## low quartz (SiO2), As_Si–P_Si complex, charge +1, spin 1/2, about C1 symmetry, nucleus: O with 1 Si at 1.64 Å and 1 As at 1.72 Å, 1.72 Å from the atom with the most spin
HSE06 results
remark: this charge is never the stable one
¹⁷O hyperfine coupling (Axx + Ayy + Azz)/3: -65.8 MHz
¹⁷O axial hyperfine parameter b with A∥ = a + 2b: -7.36 MHz
¹⁷O nuclear quadrupole coupling e²Qq/h: -8.30 MHz
ηQ: 0.26
spin density integrated over the atom's Voronoi cell: 0.041 electrons
spin-up minus spin-down s occupation in the atom's PAW sphere: 0.007 electrons